First-principles data

amorphous Al2O3 with 7.2 OH/nm², reaction [C3H7O]* + Mo(CO)6 → [C3H7O]Mo(CO)5* + CO at a full inhibitor layer of isopropanol (bound by iPrOH + OH* → C3H7O* + H2O; 3.6 per nm²), less one molecule per cell,, in-plane cell area 1.11 nm², pressure of the gas 10 Pa / transition-state theory on HSE06-D3(BJ)//r2SCAN+rVV10 (remark: not checked against measurements; one patch of a glass that a learned potential made; the slab has a lower form; with estimated vibrations) / Arrhenius activation energy of the reaction from the adsorbed state at 250 °C: 1.38 eV / log10 of the forward rate constant from the adsorbed state (s⁻¹) at 250 °C: -0.9 / log10 of the rate constant of the reverse reaction in s⁻¹ at 250 °C: 8.9 / log10 of the reaction probability per surface collision at 250 °C: -11.8
Cu (111), bare, reaction MeSO3H → O3SMe* + H* (by O-H scission; MeSO3H = methanesulfonic acid), in-plane cell area 0.88 nm², pressure of the gas 10 Pa / transition-state theory on r2SCAN+rVV10 (remark: this method missed its lab check on sticking probabilities) / Arrhenius activation energy of the reaction from the adsorbed state at 250 °C: 0.19 eV / lg(A/s⁻¹) for the forward reaction of the adsorbed reactant, T = 250 °C: 12.7 / log10 of the forward rate constant from the adsorbed state (s⁻¹) at 250 °C: 10.8 / log10 of the rate constant of the reverse reaction in s⁻¹ at 250 °C: 1.4 / log10 of the reaction probability per surface collision at 250 °C: -0.1
Ru (0001), bare, reaction iPrOH → C3H7O* + H* (by C-H scission; iPrOH = isopropanol), in-plane cell area 1.01 nm², pressure of the gas 10 Pa / transition-state theory on r2SCAN+rVV10 (remark: this method missed its lab check on sticking probabilities) / Arrhenius activation energy of the reaction from the adsorbed state at 250 °C: 0.47 eV / lg(A/s⁻¹) for the forward reaction of the adsorbed reactant, T = 250 °C: 12.1 / log10 of the forward rate constant from the adsorbed state (s⁻¹) at 250 °C: 7.6 / log10 of the rate constant of the reverse reaction in s⁻¹ at 250 °C: 4.4 / log10 of the reaction probability per surface collision at 250 °C: -0.1
amorphous HfO2 with 6.7 OH per nm², reaction [C6H13S]* + Hf(NMe2)4 → NMe2* + [C6H13S]Hf(NMe2)3 (Hf(NMe2)4 = tetrakis(dimethylamido)hafnium) at a full inhibitor layer of hexanethiol (bound by HexSH + OH* → C6H13S* + H2O; 4.2 per nm²), less one molecule per cell,, 1.19 nm² cell, gas at 10 Pa / transition-state theory on ωB97M-V//r2SCAN+rVV10 (remark: not checked against measurements; from a constrained structure, not a true saddle; one patch of a glass that a learned potential made; the constraint may raise the top; with estimated vibrations) / Arrhenius activation energy of the reaction from the adsorbed state at 250 °C: 0.80 eV / log10 of the forward rate constant from the adsorbed state (s⁻¹) at 250 °C: 1.9 / log10 of the reaction probability per surface collision at 250 °C: -9.5
a-Si3N4 with 4.3 NH2/nm² and 4.3 NH/nm², reaction N-H* + Hf(NO3)4 → N-Hf(NO3)3* + HNO3 at a full inhibitor layer of acetylacetone (enol) (bound by Hacac + NH2* → C5H7O2* + NH3; 3.4 per nm²), less one molecule per cell,, in-plane cell area 1.16 nm², pressure of the gas 10 Pa / transition-state theory on optB88-vdW//r2SCAN+rVV10 (remark: not checked against measurements; from a constrained structure, not a true saddle; its edge-sharing tetrahedra may be unusually reactive; one patch of a glass that a learned potential made; the slab has a lower form; the true top may be higher; with estimated vibrations) / Arrhenius activation energy of the reaction from the adsorbed state at 250 °C: 2.72 eV / log10 of the forward rate constant from the adsorbed state (s⁻¹) at 250 °C: -13.1 / log10 of the reaction probability per surface collision at 250 °C: -16.8
methylated amorphous SiO2 as a model for SiOCH, with 2.8 Si–CH3 nm⁻² and 1.4 OH nm⁻², reaction OH* + PhPO3H2 → C6H6O3P* + H2O (PhPO3H2 = phenylphosphonic acid), in-plane cell area 1.45 nm², pressure of the gas 10 Pa / transition-state theory on HSE06-D3(BJ)//r2SCAN+rVV10 (remark: r2SCAN+rVV10 missed its lab check on sticking probabilities; one patch of a glass that a learned potential made; the slab may have a lower form) / Arrhenius activation energy of the reaction from the adsorbed state at 250 °C: 1.96 eV / log10 of the forward rate constant from the adsorbed state (s⁻¹) at 250 °C: -5.7 / log10 of the reaction probability per surface collision at 250 °C: -10.9
hydroxylated monoclinic ZrO2(-111) with 4.5 bridging OH nm⁻², reaction Ru(tmm)(CO)3 → Ru(tmm)(CO)2* + CO (Ru(tmm)(CO)3 = tricarbonyl(trimethylenemethane)ruthenium) at a full inhibitor layer of bis(dimethylamino)dimethylsilane (bound by SiMe2(NMe2)2 + H* → SiC4H12N* + C2H7N; 2.3 per nm²), less one molecule per cell,, in-plane cell area 1.33 nm², pressure of the gas 10 Pa / transition-state theory on rev-vdW-DF2//r2SCAN+rVV10 (remark: not checked against measurements; an unconfirmed saddle; with estimated vibrations) / Arrhenius activation energy of the reaction from the adsorbed state at 250 °C: 1.61 eV / log10 of the forward rate constant from the adsorbed state (s⁻¹) at 250 °C: -2.5 / log10 of the rate constant of the reverse reaction in s⁻¹ at 250 °C: 9.2 / log10 of the reaction probability per surface collision at 250 °C: -12.5
bare TiN(100), reaction Ru(PhEt)(Et-chd) → Ru(PhEt)* + Et-chd* (Ru(PhEt)(Et-chd) = (1-ethyl-1,4-cyclohexadiene)(ethylbenzene)ruthenium) at a full inhibitor layer of bis(dimethylamino)dimethylsilane (bound by SiMe2(NMe2)2 → SiC4H12N* + C2H6N*; 1.1 per nm²), 1.78 nm² cell, gas at 10 Pa / transition-state theory on rev-vdW-DF2//r2SCAN+rVV10 (remark: not checked against measurements; a spectator ligand has slipped on or left its metal; a structure isn't fully relaxed; from a constrained structure, not a true saddle; its electronic state is in doubt; with estimated vibrations) / Arrhenius activation energy of the reaction from the adsorbed state at 250 °C: 2.88 eV / log10 of the forward rate constant from the adsorbed state (s⁻¹) at 250 °C: -13.9
H-covered Si0.5Ge0.5(100)-(2×1) in which both atoms of every dimer carry one H each, reaction aniline → NHPh* + H* (by N-H scission, opening one of the surface's Si-Ge bonds), in-plane cell area 1.22 nm², pressure of the gas 10 Pa / transition-state theory on HSE06-D3(BJ)//r2SCAN+rVV10 (remark: r2SCAN+rVV10 missed its lab check on sticking probabilities; one random arrangement of the alloy) / Arrhenius activation energy of the reaction from the adsorbed state at 250 °C: 0.91 eV / log10 of the forward rate constant from the adsorbed state (s⁻¹) at 250 °C: 2.5 / log10 of the rate constant of the reverse reaction in s⁻¹ at 250 °C: 2.7 / log10(forward TOF / s⁻¹) at 250 °C, without the back reaction: -5.5
Mo (110), bare, reaction toluidine → C7H8N* + H* (by C-H scission; toluidine = p-toluidine), in-plane cell area 1.12 nm², pressure of the gas 10 Pa / transition-state theory on r2SCAN+rVV10 (remark: this method missed its lab check on sticking probabilities) / Arrhenius activation energy of the reaction from the adsorbed state at 250 °C: 0.34 eV / lg(A/s⁻¹) for the forward reaction of the adsorbed reactant, T = 250 °C: 12.6 / log10 of the forward rate constant from the adsorbed state (s⁻¹) at 250 °C: 9.4 / log10 of the rate constant of the reverse reaction in s⁻¹ at 250 °C: 0.9 / log10 of the reaction probability per surface collision at 250 °C: 0.0
W (110), bare, reaction MoOF4 → MoF4* + O* at a full inhibitor layer of acetic acid (bound by AcOH → C2H3O2* + ½ H2; 7.4 per nm²), less one molecule per cell,, in-plane cell area 1.48 nm², pressure of the gas 10 Pa / transition-state theory on optB88-vdW//r2SCAN+rVV10 (remark: not checked against measurements; the inhibitors move aside, over an unknown barrier; with estimated vibrations) / Arrhenius activation energy of the reaction from the adsorbed state at 400 °C: 0.08 eV / log10 of the forward rate constant from the adsorbed state (s⁻¹) at 400 °C: 12.7 / log10 of the rate constant of the reverse reaction in s⁻¹ at 400 °C: 9.7 / log10(forward TOF / s⁻¹) at 400 °C, without the back reaction: 4.2
amorphous Ta2O5 with 4.7 OH/nm², reaction O-H* + hexyne → O-(hexyne·H)* (hexyne = 3-hexyne), in-plane cell area 1.27 nm², pressure of the gas 10 Pa / transition-state theory on ωB97M-V//r2SCAN+rVV10 (remark: r2SCAN+rVV10 missed its lab check on sticking probabilities; a lower path may exist; one patch of a glass that a learned potential made; the saddle may be that of another motion; the slab has a lower form) / Arrhenius activation energy of the reaction from the adsorbed state at 250 °C: 1.56 eV / log10 of the forward rate constant from the adsorbed state (s⁻¹) at 250 °C: -3.5 / log10 of the rate constant of the reverse reaction in s⁻¹ at 250 °C: -7.9 / log10 of the reaction probability per surface collision at 250 °C: -12.1
amorphous Si2N2O surface model with NH2, OH and NH groups at respective areal densities of 1.7, 3.4 and 3.4 nm⁻², reaction O-H* + MoO2Cl2 → O-MoO2Cl* + HCl at a full inhibitor layer of (dimethylamino)trimethylsilane (bound by SiMe3(NMe2) + H* → SiC3H9* + C2H7N; 2.5 per nm²), in-plane cell area 1.18 nm², pressure of the gas 10 Pa / transition-state theory on rev-vdW-DF2//r2SCAN+rVV10 (remark: not checked against measurements; its edge-sharing tetrahedra may be unusually reactive; one patch of a glass that a learned potential made; the slab has a lower form; with estimated vibrations) / Arrhenius activation energy of the reaction from the adsorbed state at 400 °C: 1.36 eV / log10 of the forward rate constant from the adsorbed state (s⁻¹) at 400 °C: 0.9 / log10 of the rate constant of the reverse reaction in s⁻¹ at 400 °C: 12.2 / log10 of the reaction probability per surface collision at 400 °C: -13.9